DFT results

r2SCAN gives LiHfCu₄ (F-43m) a formation energy of -0.09 eV/atom.